First-principles data

DFT-r2SCAN run on AlSiCN (space group Pmn21), (120) surface finished: surface energy = 2.6 J/m2
r2SCAN+rVV10 run on Bi2 O10 Se3(110) surface (space group C2/c, #15) finished: surface energy = 0.5 J/m2
DFT-r2SCAN run on thortveitite-type scandium digermanate(110) surface finished: surface energy = 1.0 J/m2
DFT-r2SCAN run on Al1 H5 Mg1(011) surface (space group C2221, #20) finished: surface energy = 0.6 J/m2
DFT-r2SCAN run on cubic antiperovskite Mg3SbN(110) surface finished: surface energy = 1.1 J/m2
r2SCAN+rVV10 run on Pb4Ti2Sb2O13 (space group P1), (011) surface (remark: may be polar) finished: surface energy = 1.2 J/m2
DFT-r2SCAN run on Co1 O5 Ru1 Sr1(010) surface (space group P21/c, #14) finished: surface energy = 0.6 J/m2
DFT-r2SCAN run on NiAs-type iron monoantimonide(11-22) surface finished: surface energy = 0.7 J/m2
DFT-r2SCAN run on As1 Ca2(103) surface (space group I4/mmm, #139) finished: surface energy = 0.8 J/m2
DFT-r2SCAN run on Fe13 Ge2(20-1) surface (space group C2/m, #12) finished: surface energy = 2.3 J/m2
DFT-r2SCAN run on Al1 Cu4 Y1(100) surface (space group Cmmm, #65) finished: surface energy = 1.6 J/m2
DFT-r2SCAN run on Ca2 Pt1 Si2(013) surface (space group Immm, #71) finished: surface energy = 1.0 J/m2
r2SCAN+rVV10 run on Rb2In2As2O (space group P63/mmc), (0001) surface finished: surface energy = 0.5 J/m2
DFT-r2SCAN run on Ag2GaBSe4 (space group I-4), (110) surface finished: surface energy = 0.6 J/m2
DFT-r2SCAN run on Ba3 Hf1 O15 Ta4(100) surface (space group Pc, #7) finished: surface energy = 1.1 J/m2
DFT-r2SCAN run on Mn11 Pd21(111) surface (space group P4/mmm, #123) finished: surface energy = 1.5 J/m2
DFT-r2SCAN run on BiCu3S4 (space group Pmn21), (110) surface finished: surface energy = 0.3 J/m2
DFT-r2SCAN run on RbGa3 (space group I-4m2), (001) surface (remark: may be polar) finished: surface energy = 0.7 J/m2
DFT-r2SCAN run on Al2 Si4 Ta3(201) surface (space group C2, #5) finished: surface energy = 2.2 J/m2
r2SCAN+rVV10 run on Ag1 In1 Te3 Zn1(031) surface (space group C2221, #20) finished: surface energy = 0.4 J/m2
DFT-r2SCAN run on B2 Dy3 Ir7(02-21) surface (space group R-3m, #166) finished: surface energy = 2.2 J/m2
DFT-r2SCAN run on caesium hexafluorozirconate(0001) surface (space group P-3m1, #164) finished: surface energy = 0.2 J/m2
DFT-r2SCAN run on Na1 P5(011) surface (space group Pnma, #62) finished: surface energy = 0.6 J/m2
r2SCAN+rVV10 run on Cd2Sn2As3P (space group C2), (20-1) surface finished: surface energy = 0.7 J/m2